Simulation summary

With optB88-vdW//rev-vdW-DF2, we obtain for BHN(CH3)2(ads) → BN(CH3)2(ads) + H(ads) on the Mo(111) surface (remark: not checked against measurements) a reaction energy relative to isolated adsorbed species, without coadsorbate interactions of -0.14 eV.
Calculations on interstitial molecular O2 in amorphous InGaZnO4 quenched at 270 K/ps (relative to O2 gas with EF at the conduction band minimum, for a void-adjacent site whose q = 0 configuration is triplet O2 with neither O metal-bound) with HISS (remark: a learned potential made the glass; not checked against measurements, and a related check on crystals missed; without dispersion; one site in one model) yield an E_f (q = 0) of 0.94 eV, an E_f (q = -1) of -0.54 eV and an E_f (q = -2) of -1.13 eV.
With optB88-vdW//rev-vdW-DF2, we obtain for SiCl2N(CH3)2(ads) → N(CH3)2(ads) + SiCl2(ads) on Si-terminated t-MoSi2(112) (remark: the same calculation in rev-vdW-DF2 missed its lab check) an ETS − EIS, with the adsorbed reactant as initial state of 0.36 eV.
With rev-vdW-DF2, we obtain for H loss from adsorbed CHNH2 to give CHNH* and H* on β-Mo2N(001) with Mo/N termination (remark: not checked against measurements) a reaction energy relative to isolated adsorbed species, without coadsorbate interactions of -0.64 eV.
With rev-vdW-DF2, we obtain for H2 on EtCp-precovered Ir(111) (2.5 EtCp/nm²) (cell cross-section 1.61 nm^2) (remark: it may split as it lands) a total net Bader charge summed over the adsorbate atoms of -0.01 e, an adsorption-induced work function shift Δφ of 0.03 eV and a highest harmonic wavenumber of the adsorbate of 4223 cm⁻¹.
Calculations on the gas-phase reaction IrCp(C4H6) → IrCp + butadiene (C4H6: butadiene) with a collision-limit estimate on ωB97M(2)//PBE0-D3(BJ) (remark: not checked against measurements) yield a common logarithm of an upper bound on the high-pressure-limit rate constant in s⁻¹ at 200 °C of -33.5, a common logarithm of an upper bound on the high-pressure-limit rate constant in s⁻¹ at 300 °C of -24.0 and a common logarithm of an upper bound on the high-pressure-limit rate constant in s⁻¹ at 400 °C of -17.4.
With PBEsol ΔSCF on r²SCAN geometries, we obtain for the magnesium–hydrogen complex (Mg_Hf–H_i) in monoclinic hafnium dioxide (P21/c, no. 14) (charge -1, atom: O with 3 Hf at 2.09 to 2.22 Å and 1 Mg at 2.14 Å, 2.1 Å from the defect) (remark: such values missed their lab check) an O 1s core-level shift relative to the same site in the perfect crystal of -0.61 eV and a ΔEB(O 1s) relative to the perfect-crystal O site average of -0.38 eV.
With a mean-field microkinetic model on optB88-vdW//rev-vdW-DF2 (worse than guessing on published processes), we obtain for thermal ALD of NiSi on Ni/Si-terminated NiSi(111) from NiCp2, then SiH4 (doses: 10 Pa for 2 s then 100 Pa for 10 s, with 5 s purges) (remark: this model missed its lab check; the model has no sink for the precursor's carbon, so any that stays limits growth; no growth of NiSi, with solid C favoured; that may be false, as this functional puts deposition too far uphill) a net GPC (Ni, 300 °C) of 0.00 atoms/nm² and a net GPC (Si, 300 °C) of 0.00 atoms/nm².
Calculations on nickel in an interstitial position (Ni_i) in titanium disilicide (Fddd, no. 70) with RPBE on r²SCAN geometries (remark: not checked against measurements) yield a Ni defect formation energy (reference: elemental bulk Ni) of 0.51 eV.
With r²SCAN+rVV10, we obtain for the removal of one surface atom as H2O(g) on hydroxylated m-ZrO2(-111) (4.5 bridging OH/nm²) after adsorption of 6.0 HCl/nm² (1.33 nm^2 surface supercell) (remark: not checked against measurements; a rebuilt layer, which a real surface needn't reach; an upper bound) an energy cost of removal at the easiest site found, with any ligands abstracted from the surface of 1.27 eV.
Calculations on the reaction CH3NH* → CH2NH* + H* on Al/Sc-terminated Al3Sc(111) with RPBE//rev-vdW-DF2 yield an ETS − EIS, with the adsorbed reactant as initial state of 1.08 eV.
With r2SCAN meta-GGA, we obtain for an O atom (bonded to 2 In and 2 Zn; 3.37 Å from the defect) at interstitial H (charge -1; as a hydroxyl; nearest metals Zn at 2.3 Å, Zn at 2.6 Å, Zn at 2.6 Å, Zn at 2.6 Å and Zn at 2.7 Å) in amorphous In-Zn oxide (In:Zn = 1:2) (remark: such values missed their lab check; a learned potential made the glass; it may ionize in a larger cell; metals trap two of the electrons, and in HSE06 such forms are almost never as stable as charge +1) a ¹⁷O quadrupole coupling C_Q (eQV_zz/h) of 1.31 MHz and a η (EFG) of 0.61.